First-principles data

Q: What does HSE06 hybrid DFT give for a neutral Ti-on-Nb antisite defect in TiNb4C4 (I4/m) (36-atom cell, chemical potentials of the pure elements) (remark: doubtful: it includes the strain energy of another functional's geometry)?
A: The formation energy is -0.7 eV.

Task: estimate the HSE12 result for a (100)-oriented Ta5Mo surface (C2/m) (14.7 Å thick).
Answer: density of states within about 0.2 eV of the Fermi energy 0.580 states/eV per atom

Task: estimate the r2SCAN meta-GGA result for a (100)-oriented HfZr2N surface (Immm) (9.9 Å thick).
Answer: surface energy 2.4 J/m²

Q: What does r2SCAN+SOC give for Mg substituting for In in Hf3Ti2In3 (P63/mcm) (8.33% Mg)?
A: The density of states within about 0.4 eV of the Fermi energy is 1.024 states/eV per atom.

Q: What does vdW-DF-C09 give for a (100)-oriented YRh3P surface (I4mm) (7.9 Å thick) (remark: doubtful: it includes the strain energy of another functional's geometry)?
A: The surface energy is 2.2 J/m².

Q: What does r2SCAN+SOC give for Mo-site Er in rocksaline MgMoN2 (1 in every 8 substituted) (remark: doubtful)?
A: The total spin moment per cell is 3.355 Bohr magnetons, the maximum local spin moment is 2.982 Bohr magnetons and the maximum absolute site-resolved orbital moment m_orb is 2.265 Bohr magnetons.

Q: What does HSE06 hybrid DFT give for a (11-20)-oriented ordered CdS0.5Te0.5 surface (R3m) (8.7 Å thick)?
A: The calculated direct gap E_g,dir is 2.248 eV.

Q: What does HSE06 hybrid DFT give for a (11-20)-oriented InSbSe2 surface (R-3m) (6.2 Å thick)?
A: The work function Φ is 3.9 eV.

Q: What does PET-OMat-S+D3(BJ) (machine-learned potential) give for Ag3AsS4 (I-42m)?
A: The minimum optical phonon frequency ω_min at the Γ point (imaginary modes negative) is 19.28 1/cm.

Task: estimate the BEEF-vdW result for Pt-site Co in RuPt2Al4 (R-3m) (1 in every 8 substituted).
Answer: density of states within about 0.4 eV of the Fermi energy 0.378 states/eV per atom

Q: What does HSE06 hybrid DFT give for a (010)-oriented AgCu6 surface (Immm) (3.5 Å thick)?
A: The calculated bandgap energy is 0.0 eV.

Q: What does HSE06 hybrid DFT give for Fr2Se (Fm-3m)?
A: The calculated bandgap energy is 2.1 eV.

Task: estimate the HISS result for a (101)-oriented NbMo4 surface (I4/m) (8.6 Å thick).
Answer: work function Φ 3.7 eV

Q: What does r2SCAN meta-GGA give for a (110)-oriented MgPd2Cu surface (Fm-3m) (8.6 Å thick)?
A: The surface energy is 1.4 J/m².

Task: estimate the optB88-vdW result for a neutral Zn-site vacancy in Zn2Si3O8 (C2/m) (26-atom cell, chemical potentials of the pure elements) (remark: doubtful: it includes the strain energy of another functional's geometry).
Answer: formation energy 4.8 eV

Task: estimate the rev-vdW-DF2 result for the (010) surface of La2PdGe2 (C2/m) (8.8 Å film) (remark: doubtful: it includes the strain energy of another functional's geometry).
Answer: surface energy 1.3 J/m²

Q: What does HSE06 hybrid DFT give for a (110)-oriented Y5PtAu4 surface (P4/mmm) (7.5 Å thick) (remark: doubtful: it includes the strain energy of another functional's geometry)?
A: The surface energy is 1.1 J/m².

Q: What does DFT (PBEsol) give for a (101) film of Sr6Sb3O2 (about 15 Å thick (on the ordered crystal's own axes), with S for the outermost O)?
A: The density of states within about 0.2 eV of the Fermi energy is 0.551 states/eV per atom.

Q: What does DFT (PBEsol) give for Ni9AgAu2C3 (P-3m1)?
A: The volumetric mass density is 10.86 g cm⁻³, the mean nearest-neighbor separation is 2.048 Å, the lattice parameter a is 5.356 Å, the c lattice constant is 6.563 Å, the mean separation ⟨d⟩ between gold and its 12 closest neighbors is 2.676 Å and the mean separation ⟨d⟩ between silver and its 12 closest neighbors is 2.684 Å.

Q: What does HSE06 hybrid DFT give for a (010)-oriented ordered In0.25Ga0.75As0.25Sb0.75 surface (Cm) (8.3 Å thick)?
A: The work function Φ is 4.5 eV.

Task: estimate the HSE06 hybrid DFT result for a neutral Zr-on-Y antisite defect in YZrN2 (P4/mmm) (simulation box of 32 atoms).
Answer: density of states within about 0.4 eV of the Fermi energy 0.215 states/eV per atom

Q: What does optB88-vdW give for Se-site S (site 1 of 2) in YCu2BiO2Se2 (P4mm) (1 in every 8 substituted) (remark: doubtful: it includes the strain energy of another functional's geometry)?
A: The energy of substitution is -0.4 eV.

Q: What does HSE06 hybrid DFT give for B-site Ge in Ga2AlBN4 (P-42m) (1 in every 4 substituted) (remark: doubtful: the cell isn't fully relaxed)?
A: The energy of substitution is 3.0 eV.

Q: What does DFT (PBEsol) give for ordered Cd0.75Zn0.25S0.75Se0.25 (Pmm2)?
A: The harmonic average of the effective mass of holes over crystal directions is 0.266 m₀.

Task: estimate the DFT (PBEsol) result for a (001)-oriented film of MgV5Ru6 (approx. thickness: 13 Å, orientation: {110} (parent cubic basis), substitution: Fe for outermost Ru) (remark: doubtful).
Answer: density of states within about 0.2 eV of the Fermi energy 0.844 states/eV per atom, spin polarization near the Fermi level -17.84 % and maximum local spin moment 1.733 Bohr magnetons

Q: What does DFT (PBEsol) give for a (100)-oriented TiW3N4 surface (Imm2) (5.7 Å thick)?
A: The surface energy is 2.7 J/m².

Task: estimate the DFT (PBEsol) result for Al-site In in Mg2RhAl4Ge2 (C2/m) (1 in every 16 substituted).
Answer: lattice parameter a 5.759 Å, b 5.749 Å, c lattice constant 10.21 Å, mean distance between the dopant and its 11 nearest neighbours 2.880 Å and relative change in volume per atom 1.359 %

Task: estimate the PBEsol+U result for Se-site Sb (site 2 of 2) in LaCu2BiO2Se2 (P4mm) (1 in every 8 substituted) (remark: doubtful).
Answer: total spin moment per cell 0.254 Bohr magnetons and maximum local spin moment 0.034 Bohr magnetons

Q: What does DFT (PBEsol) give for a (0001)-oriented Pt3AuSb8 surface (R-3) (11.3 Å thick)?
A: The work function Φ is 4.4 eV.

Task: estimate the MS-PBEl result for TaIrCuNi3 (R3m).
Answer: calculated bandgap energy 0.0 eV

Q: What does r2SCAN meta-GGA give for Si substituting for C (site 2 of 2) in Ti8C3N4 (C2/m) (1 in 6)?
A: The energy of substitution is 4.5 eV.

Q: What does MS0 give for a (11-20)-oriented Cs2NaMnH6 surface (P-3m1) (9.3 Å thick) (remark: doubtful: it includes the strain energy of another functional's geometry)?
A: The surface energy is 0.3 J/m².